According to rev-vdW-DF2//r²SCAN+rVV10, the reaction O-SiMe3* + WF6 → O-WF5* + SiMe3F (inhibitor's displacement; following O-H* + SiMe3(NMe2) → O-SiMe3* + HNMe2; the grafted Si is bonded to one O of the surface) on α-cristobalite SiO2(101) with 4.9 single silanols per nm² (1.63 nm² cell) (remark: not checked against measurements) has a ΔE_ads before reaction (negative if bound) of -0.30 eV, a reaction energy ΔE, separated reactants → separated products of -0.19 eV, a ΔE_rxn from the separated reactants to the adsorbed products, prior to desorption of -0.61 eV and a product desorption energy of 0.42 eV.
According to transition-state theory on rev-vdW-DF2//r²SCAN+rVV10, the reaction [C6H4N3]* + HfCp(NMe2)3 → NMe2* + [C6H4N3]Hf(C5H5)(NMe2)2* (HfCp(NMe2)3 = (cyclopentadienyl)tris(dimethylamido)hafnium) at a full inhibitor layer of benzotriazole (bound by benzotriazole → C6H4N3* + ½ H2; 4.7 per nm²), less one molecule per cell, on clean Cu(111) surface (1.48 nm² surface unit cell, gas-phase pressure of 10 Pa) (remark: not checked against measurements; a higher saddle may lie on the way; a surface atom is drawn up, over an unknown barrier; from a constrained structure, not a true saddle; with estimated vibrations) has a base-10 logarithm of the unimolecular rate constant from the adsorbed state in s⁻¹ at 250 °C of -10.0.
At the r²SCAN ΔSCF on r²SCAN+rVV10 geometries level, a C atom (bonded to H, N and C; one of 2 alike) of intact adsorbed pyridine on clean Si(100)-p(2×2) surface with asymmetric dimers (surface coverage 0.85 nm⁻²) (remark: not checked against measurements; less sure, as electrons probably drifted into a level that the hole pulls down) shows a core-level C 1s binding-energy shift (relative to C bonded to H, N and C in gaseous pyridine) of -0.45 eV and a final-state (screening) part of the C 1s shift (relative to C bonded to H, N and C in gaseous pyridine) of -2.69 eV.
At the harmonic transition-state theory on optB88-vdW//rev-vdW-DF2 level, Ti(NH)F₄* dissociation into TiF₄* and NH* on the N/Ti-terminated TiN(100) surface (remark: the same calculation in rev-vdW-DF2 missed its lab check on barriers; the barrier may be too low, as DFT didn't follow the whole path) shows a log10 of the forward rate constant in s⁻¹ at 200 °C of -10.5, a log10 of the forward rate constant in s⁻¹ at 300 °C of -6.4, a log10 of the forward rate constant in s⁻¹ at 400 °C of -3.5 and a log10 k_b (s⁻¹ per site, unit coverages) at 300 °C of 0.5.
According to LAK on r²SCAN geometries, an H atom (of a hydroxyl; nearest O at 0.994 and 1.70 Å; its O has Ga at 1.86 Å (which has 4 O), In at 2.11 Å (5 O)) at interstitial H (charge -1; as a hydroxyl; nearest metals Ga at 2.4 Å, In at 2.4 Å, Ga at 2.6 Å, Ga at 2.7 Å and Ga at 3.3 Å) in amorphous In-Ga-Zn oxide (In:Ga:Zn = 1:4:1) (remark: such values missed their lab check, which had only other elements; a learned potential made the glass; metals trap two of the electrons, and in HSE06 such forms are almost never as stable as charge +1; includes a lasting rearrangement of the glass) has a C_Q(²H) of 0.206 MHz and a η_Q of 0.14.
In experiments on TiSi2 (Fddd), the work function is 4 eV (approximate mid-value of reported values). At the optB88-vdW//rev-vdW-DF2 level, the (010) surface plane of titanium disilicide (TiSi₂) (space group Fddd) (outer planes as cut: Ti/Si/Si/Ti at depths of 0.0/0.7/1.4/2.1 Å, axes: 4.8 × 8.3 × 8.5 Å) (remark: not checked against measurements) shows a WF of 3.49 eV.
At the PBEsol on HSE06 geometries level, P on Si's site in β-Si3N4 (space group P63/m) (charge -2, spin 1/2, about C1 symmetry, nucleus: Si with 4 N at 1.72 to 1.74 Å, 5.18 Å from the atom with the most spin) (remark: this charge is never the stable one; the isotropic part lacks core polarization) shows an isotropic hyperfine interaction with the ²⁹Si nucleus of -7.84 MHz and a ²⁹Si anisotropic HFCC A_aniso (A∥ = A_iso + 2A_aniso) of -0.39 MHz.
According to CCSD(T)//ωB97X-D3(BJ), F⁻ production by DEA to gas-phase SnFCl₃ with SnCl₃ as the neutral fragment (remark: not checked against measurements) has a thermochemical reaction threshold ΔE(0 K) of 1.36 eV.
According to optB88-vdW//rev-vdW-DF2, the reaction CH3CN* → CH2CN* + H* on Ni/Si-terminated NiSi(111) (remark: not checked against measurements) has a reaction energy for separately adsorbed reactants and products of -0.12 eV.
According to r²SCAN with HSE06 band edges, an In substitutional on Y in cubic yttrium oxide (space group Ia3̄) (Wyckoff 8a site, 6-fold coordinated by O, mean neighbour distance 2.28 Å) (remark: the host's gap may be too narrow) has a (-2/0) defect level above the top of the valence band of 4.81 eV and a (-2/0) defect level below the bottom of the conduction band of 0.84 eV.
At the r²SCAN-D4//ωB97X-D3(BJ) level, the product complex of the gas-phase reaction Hf(N(CH3)2)3Cp + SiH(NH2)3 → HfH(N(CH3)2)2Cp + Si(NH2)3(N(CH3)2) (singlet; second reactant: a molecular model of a hydride on nitride; surface modeled: silicon nitride) (remark: not checked against measurements) shows a H(298 K) − ΣH(free reactants, 298 K) of -16.7 kJ/mol.
At the HSE06-D3//r²SCAN+rVV10 level, TaCl5 adsorbed on bare β-Ga2O3(010) (coverage 0.73 per nm², reacted: split into TaCl4 (on Ga and O) and Cl (on Ga), 1 Ta-Cl bond opened) (remark: not checked against measurements; the surface is metastable, as it has a lower form; other products may be lower) shows a reaction energy for chemisorption from the gas, with reaction at the surface (negative = exothermic) of -5.46 eV.
At the HSE06 on r²SCAN geometries level, an O atom (bonded to 4 In at 2.12 to 2.24 Å) in amorphous 10:1:1 indium-gallium-zinc oxide (quenched, defect-free, sample ID 1) (remark: such values missed their lab check; a learned potential made the glass) shows a C_Q(¹⁷O) of -1.79 MHz.
According to r2SCAN, a Gd substitutional on La in hexagonal lanthanum oxide (remark: may be far off, from a poor partition) has a Bader charge of the Gd atom in charge state +2 of 2.15 e and a Bader charge of the Gd atom in charge state 0 of 2.15 e.
At the r2SCAN level, an O vacancy with added H near the interface of amorphous SiO2 on amorphous InGaZnO4 (model 2) (1.7 Å into the amorphous SiO2 from interface 1) (remark: one site in one model; includes a wider rearrangement of the stack; the passivant doesn't stay bonded at the defect; not checked against measurements) shows an E_b(H) at constant q = +2 (vs. free H atom, E_b > 0 means bound) of 3.17 eV.
At the r2SCAN level, an H2O impurity (one molecule, intact or as two OH) in amorphous 1:3:2 In-Ga-Zn oxide (charge 0, as two hydroxyls, with O bonded to Ga at 1.89 Å, Zn at 2.00 Å, Zn at 2.28 Å, and O bonded to Ga at 1.94 Å, Zn at 1.99 Å) (remark: a learned potential made the glass) shows a highest harmonic wavenumber of the defect with the host atoms frozen of 3687 cm^-1 and a ⟨q_Bader⟩ of those O atoms of -1.29 e.